| formula | space group | system | method | remark | result |
|---|---|---|---|---|---|
| PbFI | P4/nmm | sheet, 2 layers | rev-vdW-DF2 | - | average nearest-neighbor distance 2.832 Å; thickness between the outermost atoms 15.30 Å; mean interlayer d-spacing 9.126 Å |
| Hf₂ZrSe₆ | C2/m | 2D form, 1 layer | PBE+D3(BJ) | - | average nearest-neighbor distance 2.675 Å; thickness between the outermost atoms 3.180 Å; lattice parameter a 3.749 Å; b 19.41 Å |
| Sb2InP3 | P-6m2 | (11-20) surface, 9.3 Å film | DFT-PBE | - | average nearest-neighbor distance 2.505 Å; vertical distance between the film's topmost and bottommost nuclei 7.073 Å; minimum interatomic distance 2.290 Å |
| GeSc₂Se₂Te₂(100) surface | Imm2 | 8.5 Å film | DFT-PBE | - | average nearest-neighbor distance 2.681 Å; vertical distance between the film's topmost and bottommost nuclei 6.991 Å; minimum interatomic distance 2.539 Å |
| Al₃P₂As | - | (100)-oriented film, about 8 Å thick ({110} on the underlying cubic axes), with Sb for the outermost As | DFT-PBEsol | - | average nearest-neighbor distance 2.363 Å; thickness between the outermost atoms 7.101 Å; first-neighbor distance from a substitutional site to the film's host atoms 2.621 Å |
| PTaC₂(112̄0) surface | R3m | 9.1 Å film | DFT-PBEsol | doubtful: the cells may differ in a second way, such as a distortion that only some of them made, so their differences needn't come from the stated change | average nearest-neighbor distance 1.872 Å; minimum interatomic distance 1.757 Å |
| GaBSb₂(112̄0) surface | P3m1 | 7.9 Å film | DFT-PBEsol | - | average nearest-neighbor distance 2.339 Å; vertical distance between the film's topmost and bottommost nuclei 7.064 Å; minimum interatomic distance 2.214 Å |
| W2SSe3 | P2/m | sheet, 2 layers | PBE+D3(BJ) | - | average nearest-neighbor distance 2.471 Å; thickness between the outermost atoms 9.853 Å; mean interlayer d-spacing 6.392 Å |